Computed values

Compound  Space group  System  Functional  Density of states within about 0.4 eV of the Fermi level [states/eV per atom]
LaRuIrAsP  #20  -  PBEsol  0.528
Hf$_5$Si$_4$  #92  Sn-for-Si substitution (site 1 of 2), 1 of 16 replaced  HSE06  0.407
PtPdIn  #12  neutral Pt-on-Pd antisite, cell size N$_{atoms}$ = 36  r²SCAN+SOC  0.360
Tl$_5$Te$_3$  #140  neutral vacant Tl site (6-fold site), cell size N$_{atoms}$ = 32  LAK  0.414
Hf$_3$Al$_2$  #136  -  r²SCAN+SOC  0.845
Ca$_3$LaTi$_4$O$_{12}$  #6  -  HSE06  0.171
Sc$_2$Ge$_3$Te$_6$  #8  As-for-Te substitution (site 3 of 6), 1 of 18 replaced  r²SCAN  0.165
ZrTi$_6$VN$_4$  #38  neutral vacant Ti site (site 2 of 3), cell size N$_{atoms}$ = 24  AM05  0.607